We ran r2SCAN+rVV10 on rescaled rev-vdW-DF2 geometries on I in place of one Si atom 0.6 Å below the Co/Si-terminated CoSi(100) surface (I relaxes off the site) (remark: the same calculation in rev-vdW-DF2 missed its lab check on pure metals; the slab may have a lower magnetic state) and found that its E_segr from a like site at 4.4 Å depth to this site (negative if exothermic) is -5.42 eV.

When interstitial O at the extrinsic stacking fault on (111) in Ge in #227 (charge 0) is calculated with PBEsol on rescaled r2SCAN geometries (VASP) (remark: not checked against measurements), the E_seg at the lowest-energy site in or beside the fault (negative means bound) is -0.078 eV.

We ran RPBE on r2SCAN geometries on Al on W's site at the stacking fault on (110) in WSi2 in #139 (with a shift of 1/4[1-11]) (remark: not checked against measurements) and found that its segregation energy at the site closest to the fault plane (negative = bound) is -0.214 eV.

We ran RPBE on r2SCAN geometries on Zn on Pt's site at the coherent twin boundary on (111) in Pt in #225 (remark: not checked against measurements) and found that its segregation energy at the site closest to the fault plane (negative = bound) is 0.015 eV and its segregation energy at the lowest-energy site near the fault (negative = bound) is -0.012 eV.

We ran r²SCAN on Se on Rh's site at the top of the slip by 1/6[11-2] on (111) in Rh in #225 (remark: not checked against measurements) and found that its segregation energy at the site closest to the fault plane (negative = bound) is -0.323 eV and its Δγ per 1% of sites (dilute random solution estimate) is -20.1 mJ/m².

When Li on Nb's site at the top of the slip by 1/2[1-11] on (110) in Nb in #229 is calculated with PBEsol on r2SCAN geometries (remark: not checked against measurements), the segregation energy at the site closest to the fault plane (negative = bound) is -0.163 eV.

We ran HSE06 on r2SCAN geometries on B on In's site at the I1 stacking fault on (0001) in InN in P63mc (charge 0) (remark: not checked against measurements; a lower structure may be missing) and found that its segregation energy at the site closest to the fault plane (negative = bound) is 0.109 eV and its segregation energy at the lowest-energy site near the fault (negative = bound) is -0.004 eV.

We ran PBEsol on rescaled r2SCAN geometries (VASP) on Ge on Al's site at the intrinsic stacking fault on (111) in AlN in #216 (charge +1) (remark: not checked against measurements; uncertain by about 0.02 eV from the potential step across the fault) and found that its dopant segregation energy at the site closest to the fault plane, taken from the side of the polar fault with the lower dopant energy, negative values meaning segregation is favored is 0.297 eV and its dopant segregation energy at the most favorable site near the fault, taken from the side of the polar fault with the lower dopant energy, negative values meaning segregation is favored is 0.085 eV.

When S on Si's site at the antiphase boundary on (110) in SiC in #216 (after sliding sideways from the ideal structure, charge 0) is calculated with r²SCAN (remark: not checked against measurements), the segregation energy at the site closest to the fault plane (negative = bound) is -1.891 eV.

When Cr on Ir's site at the coherent twin boundary on (111) in Ir in #225 is calculated with r²SCAN (remark: not checked against measurements), the segregation energy at the site closest to the fault plane (negative = bound) is -0.032 eV and the segregation energy at the lowest-energy site near the fault (negative = bound) is -0.098 eV.

When Sn on Ta's site at the coherent twin boundary on (112) in Ta in #229 (after sliding sideways from the ideal structure) is calculated with RPBE on r2SCAN geometries (remark: not checked against measurements), the segregation energy at the site closest to the fault plane (negative = bound) is -0.067 eV.

When Se on Mo's site at the top of the slip by 1/2[1-11] on (110) in Mo in #229 is calculated with PBEsol on r2SCAN geometries (remark: not checked against measurements; the reference site may not be converged), the segregation energy at the site closest to the fault plane (negative = bound) is -1.026 eV.

When Ni on Cu's site at the intrinsic stacking fault on (111) in Cu in #225 is calculated with r²SCAN (remark: not checked against measurements), the segregation energy at the site closest to the fault plane (negative = bound) is 0.027 eV and the segregation energy at the lowest-energy site near the fault (negative = bound) is -0.005 eV.

We ran r²SCAN on Fe on Zn's site at the I1 stacking fault on (0001) in ZnO in #186 (charge +1) (remark: not checked against measurements) and found that its dopant segregation energy at the site closest to the fault plane, taken from the side of the polar fault with the lower dopant energy, negative values meaning segregation is favored is 0.022 eV and its dopant segregation energy at the most favorable site near the fault, taken from the side of the polar fault with the lower dopant energy, negative values meaning segregation is favored is 0.001 eV.

We ran RPBE on r2SCAN geometries on Al on Ru's site at the top of the slip by 1/3[-12-10] on (10-10) in Ru in #194 (remark: not checked against measurements) and found that its segregation energy at the site closest to the fault plane (negative = bound) is -0.320 eV and its segregation energy at the lowest-energy site near the fault (negative = bound) is -0.538 eV.

When Hf in place of one Ti atom 2.2 Å below the Ti(0001) surface is calculated with BEEF-vdW on rescaled rev-vdW-DF2 geometries (remark: the same calculation in rev-vdW-DF2 missed its lab check on pure metals; magnetic, but relaxed without spin; reference state: magnetic, but relaxed without spin), the E_segr from a like site at 4.5 Å depth to this site (negative if exothermic) is 0.07 eV.

When the Ta vacancy at the stacking fault on (0001) in TaSi2 in P6222 (with a shift of 1/6[2-1-10]) is calculated with r²SCAN (remark: not checked against measurements), the segregation energy at the site closest to the fault plane (negative = bound) is 0.684 eV and the segregation energy at the lowest-energy site near the fault (negative = bound) is 0.281 eV.

When Mn on Ga's site at the intrinsic stacking fault on (111) in GaAs in #216 (charge -1) is calculated with r2SCAN (VASP) (remark: not checked against measurements; uncertain by about 0.005 eV from the potential step across the fault), the dopant segregation energy at the site closest to the fault plane, taken from the side of the polar fault with the lower dopant energy, negative values meaning segregation is favored is -0.025 eV.

When one phosphorus atom incorporated on the nickel sublattice of NiAl at 1.4 Å below the aluminum-terminated (100) face is calculated with rev-vdW-DF2 (remark: this method missed its lab check on pure metals; metastable, as the impurity lies over 1 eV lower away from the site), the E_segr from a like site at 4.3 Å depth to this site (negative if exothermic) is -0.51 eV.

We ran PBEsol on r2SCAN geometries on P on N's site at the inversion domain boundary of the type IDB* on (10-10) in GaN in #186 (charge 0) (remark: not checked against measurements) and found that its segregation energy at the site closest to the fault plane (negative = bound) is 0.164 eV and its segregation energy at the lowest-energy site near the fault (negative = bound) is -0.016 eV.

When Rh on W's site at the top of the slip by 1/2[1-11] on (110) in W in Im-3m is calculated with PBEsol on r2SCAN geometries (remark: not checked against measurements), the segregation energy at the site closest to the fault plane (negative = bound) is -1.012 eV.

We ran r²SCAN on Sn on Al's site at the top of the slip by 1/6[11-2] on (111) in Al in #225 (remark: not checked against measurements) and found that its segregation energy at the site closest to the fault plane (negative = bound) is -0.144 eV and its Δγ per 1% of sites (dilute random solution estimate) is -7.9 mJ/m².

We ran r²SCAN on V on Al's site at the antiphase boundary on (112) in RuAl in #221 (with a shift of 1/2[11-1], after sliding sideways from the ideal structure) (remark: not checked against measurements) and found that its segregation energy at the site closest to the fault plane (negative = bound) is 0.052 eV.

We ran PBEsol on rescaled r2SCAN geometries (VASP) on Sb on P's site at the coherent twin boundary on (111) in InP in #216 (a rotation twin, charge 0) (remark: not checked against measurements) and found that its segregation energy at the site closest to the fault plane (negative = bound) is -0.003 eV.